amorphous mixed oxide of indium, gallium and zinc in the atomic proportions 1:2:1, Zn atom (bonded to 4 O; 3.90 Å from the defect) at an O vacancy holding one H (charge +1; as H on metal; the missing O was bonded to 1 In, 2 Ga and 1 Zn; nearest metals Ga at 1.8 Å, Ga at 2.1 Å, In at 2.2 Å, Zn at 2.4 Å and Zn at 3.6 Å) by r2SCAN meta-GGA (remark: not checked against measurements; a learned potential made the glass; without the cell's charged background, about 0.2 eV higher per unit of positive charge; with the core hole its sign may differ) -> initial-state Zn 1s binding-energy shift (relative to its element's mean in the defect-free film) -0.04 eV, initial-state Zn 1s binding-energy shift (relative to the same atom without the defect) 0.16 eV
HF-modified AlN(0001) (4.0 HF adsorbed per nm², top Al initially 75% NH₂-capped and 25% NH₃-capped), surface area of 1.00 nm² per cell by HSE06//r2SCAN+rVV10 (remark: the polar slab has an unscreened field) -> shift of the vacuum level from the unmodified surface (against the potential deep in the slab) 0.65 eV
SiHCl₃* → SiHCl₂* + Cl* on Cu(111) by rev-vdW-DF2 (remark: this method missed its lab check) -> activation barrier from the adsorbed reactant 0.71 eV, energy of the transition state relative to the gas-phase reactant 0.34 eV
the gas-phase reaction Be(NEt2)2 → Be(NHEt)(NEt2) + C2H4 by r2SCAN-D4//PBE0-D3(BJ) (remark: not checked against measurements) -> activation enthalpy at 298 K (one step) 277.4 kJ/mol
dissociative attachment process e + HCO → O⁻ + CH in the gas phase by PBE0-D3(BJ)//ωB97X-D3(BJ) (remark: not checked against measurements) -> thermochemical threshold energy at 0 K 7.01 eV
Si–O bond-breaking reaction of HF with the tin silicate cluster Si(OH)₃-OSn(OH)₃ in water, 3 additional explicit water molecules, 1 M etchant, associative mechanism by ωB97M-V/C-PCM//B3LYP-D4 (remark: this method missed its lab check; the metal has fewer neighbors than in many solids, so may react far more easily than its film; the metal may hold too few waters; forms with a further bridge, which can be much lower, were left out) -> Gibbs energy barrier at 25 °C (largest rise from the reactants or any minimum reached first) 54.9 kJ/mol, log10 of the Eyring rate per bond in s⁻¹ (25 °C, 1 mol/L of etchant) 3.2
gas-phase reaction Pt(CO)3(SMe2) → Pt(CO)3 + Me2S by a collision-limit estimate on CCSD(T)//PBE0-D3(BJ) (remark: not checked against measurements; at the collision or kT/h limit) -> log10 of an upper bound on the high-pressure rate constant in s⁻¹ (200 °C) 13.0
amorphous SiO2 with 4.1 OH per nm², reaction O-H* + Hf(NMe2)4 → O-Hf(NMe2)3* + HNMe2 (Hf(NMe2)4 = tetrakis(dimethylamido)hafnium) at a full inhibitor layer of pivalic acid (bound by tBuCOOH + OH* → C5H9O2* + H2O; 2.8 per nm²), less one molecule per cell,, 1.45 nm² cell, gas at 10 Pa by transition-state theory on rev-vdW-DF2//r2SCAN+rVV10 (remark: not checked against measurements; one patch of a glass that a learned potential made; the slab has a lower form; with estimated vibrations) -> Arrhenius activation energy of desorption of the gaseous product (250 °C) 0.50 eV, log10 of the rate constant of desorption of the gaseous product in s⁻¹ (250 °C) 12.1
zinc-blende GeSi, interstitial Fe, ordered configuration, charge state 0, spin S = 2/2 by GGA-PBEsol (remark: from a small supercell, whose images affect the defect strongly) -> distance from Fe to Si (the 4 nearest Si) 2.41 Å, stretching force constant between Fe and Si (the 4 nearest Si) 2.6 eV/Å², distance from Fe to Ge (the 6 nearest Ge) 2.80 Å, stretching force constant between Fe and Ge (the 6 nearest Ge) 1.0 eV/Å²
amorphous In-Ga-O with In:Ga = 1:1, O atom (bonded to 3 In; 3.14 Å from the defect) at an O vacancy (charge 0; the missing O was bonded to 3 Ga; nearest metals Ga at 1.5 Å, Ga at 1.7 Å, Ga at 2.5 Å, In at 3.0 Å and Ga at 3.3 Å) by r2SCAN meta-GGA (remark: not checked against measurements; a learned potential made the glass; with the core hole its sign may differ) -> initial-state O 1s binding-energy shift (relative to its element's mean in the defect-free film) -0.58 eV, initial-state O 1s binding-energy shift (relative to the same atom without the defect) 0.10 eV
interstitial O in amorphous In-Ga-Zn oxide (In:Ga:Zn = 3:1:2), at a site where it rests at charge 0 as a peroxide ion, with O bonded to Ga at 1.86 Å, In at 2.27 Å, and O bonded to Zn at 2.02 Å, In at 2.32 Å by r2SCAN meta-GGA (remark: a learned potential made the glass; not checked against measurements, and a related check on crystals missed; a single hole may be bound too weakly; one site in one model) -> transition level below conduction band (0/-1) 0.14 eV, transition level below conduction band (-1/-2) 0.65 eV, transition level above valence band (0/-1) 1.08 eV, transition level above valence band (-1/-2) 0.57 eV
amorphous InGaZnO₄, O atom (bonded to 2 Ga and 1 Zn; 3.66 Å from the defect) at an O vacancy holding one H (charge -1; as H on metal; the missing O was bonded to 1 In and 2 Zn; nearest metals Zn at 1.9 Å, In at 2.2 Å, Zn at 2.4 Å, Ga at 3.0 Å and Zn at 3.5 Å) by r2SCAN meta-GGA (remark: not checked against measurements; a learned potential made the glass; metals trap two of the electrons, and in HSE06 such forms are almost never as stable as charge +1; without the cell's charged background, about 0.2 eV higher per unit of positive charge; with the core hole its sign may differ) -> initial-state O 1s binding-energy shift (relative to its element's mean in the defect-free film) 0.12 eV, initial-state O 1s binding-energy shift (relative to the same atom without the defect) 0.00 eV
HCl-mediated Si–O bond cleavage of Si(OH)₃-OH in water, 3 additional explicit water molecules, 1 M preassociated etchant, associative pathway by ωB97M-V/SMD//B3LYP-D4 (remark: this method missed its lab check) -> Gibbs energy of the reactant complex relative to the separated reactants (25 °C) 12.8 kJ/mol, Gibbs energy of the first transition state relative to the separated reactants (Si-Cl forms and 2 H transfers, 25 °C) 53.6 kJ/mol, Gibbs energy of the intermediate relative to the separated reactants (adduct, 25 °C) 52.2 kJ/mol, Gibbs energy of the second transition state relative to the separated reactants (Si-O breaks, 25 °C) 71.7 kJ/mol, Gibbs energy of the product complex relative to the separated reactants (25 °C) 39.8 kJ/mol
gas-phase abstraction WH2Cp2 + H → WHCp2 + H2 by ωB97M-V//ωB97X-D3(BJ) (remark: this method missed its lab check on transition metals' reaction enthalpies; strong spin-orbit coupling is left out) -> reaction enthalpy at 298 K -128.4 kJ/mol, Gibbs energy of reaction at 100 °C and 1 bar -138.0 kJ/mol, Gibbs energy of reaction at 200 °C and 1 bar -140.4 kJ/mol, Gibbs energy of reaction at 300 °C and 1 bar -142.8 kJ/mol, Gibbs energy of reaction at 400 °C and 1 bar -145.1 kJ/mol
tetragonal ZrO₂ (P42/nmc) with cation sites 6.25% occupied by Ge and O sites 1.56% vacant, uncompensated, fully relaxed Zr₃₀Ge₂O₆₃ supercell, one special quasi-random structure by DFT-LDA (remark: the same calculation in r2SCAN+rVV10 missed its lab check) -> energy relative to the polar Pca21 phase -29.6 meV per formula unit
cubic Si in #227, uniaxial deformation normal to the (100) planes, Poisson effect suppressed by GGA-PBEsol (remark: not checked against measurements) -> ideal strength in uniaxial strain (first peak of the true stress) 27.1 GPa, engineering tensile strain at the peak stress 30 %
surface reaction SiH₄* → SiH₃* + H* over Ru(0001) in the presence of 1.9 adsorbed acac groups per nm², 1.59 nm² cell, acac: acetylacetonate by harmonic transition-state theory on r2SCAN+rVV10//rev-vdW-DF2 (remark: the same calculation in rev-vdW-DF2 missed its lab check on clean surfaces' barriers; a bond is so stretched that an adsorbate may be little more than its pieces; may be too fast, as any rise to the separated fragments isn't counted) -> log10 of the backward rate constant in s⁻¹ (300 °C, per site at unit coverages) 9.2
unsupported (011) nanosheet comprising 6 cationic layers of orthorhombic Pca21-ZrO₂, polar c axis, OH⁻ groups added to the positive face and H⁺ ions to the negative face, 1 of each per 38 Å² surface cell by r2SCAN+rVV10 (remark: not checked against measurements; sensitive to the arrangement of H) -> vacuum level at the polarization's positive face minus that at its negative face 1.02 eV
zinc-blende AlAs in #216, La-for-Al substitution, μ_i = μ_i(pure element) for every species by rev-vdW-DF2 with HSE06 band edges (remark: not converged with the cell's size; not checked against measurements) -> formation energy with Fermi level in mid gap 0.50 eV, most stable charge with Fermi level in mid gap 0.00 e
ZrCl₄ on non-crystalline Si₃N₄ with surface densities of 4.3 NH₂ and 4.3 NH per nm², non-dissociative adsorption, θ = 0.86 nm⁻² by r2SCAN+rVV10 (remark: one small patch, and a learned potential made the glass; the surface is metastable, as it has a lower form) -> net Bader charge on the adsorbate -0.21 e, vacuum level shift on adsorption 1.71 eV
orthorhombic Si₂Ti in #70, vacant Ti site, a < b < c by RPBE + dilute-defect thermodynamics (remark: the same calculation in r2SCAN missed its lab check on diffusion in compounds) -> effective (Arrhenius) formation energy at 300 °C (stoichiometric crystal) 2.31 eV, effective (Arrhenius) formation energy at 300 °C (0.2 at.% excess Si) 0.44 eV, effective (Arrhenius) formation energy at 300 °C (0.2 at.% excess Ti) 3.85 eV
W(C₂HF₆P)(CO)₅(cr) (SMILES code FC(F)(F)PC(F)(F)F for C₂HF₆P), crystalline molecular solid, P1̄ symmetry, primitive-cell Z = 2 by rev-vdW-DF2 -> density 2.630 g/cm³, lowest optical phonon wavenumber at Γ 18 cm-1
CInTi₂ MAX phase, r2SCAN-relaxed structure by HSE06 hybrid DFT -> ballistic conductance per area (across the (0001) plane) 0.134 ×10¹⁵ S/m², ballistic conductance per area (across the (10-10) plane) 0.464 ×10¹⁵ S/m², ballistic conductance per area (across the (11-20) plane) 0.435 ×10¹⁵ S/m², ballistic conductance per area (across the (10-11) plane) 0.459 ×10¹⁵ S/m²
cubic NTi in #225, W diffusion via vacancies, substituting for Ti, as a complex with a vacant Ti site by PBEsol on r2SCAN geometries (remark: the same calculation in r2SCAN missed its lab check) -> activation energy of diffusion at a fixed vacancy concentration 4.40 eV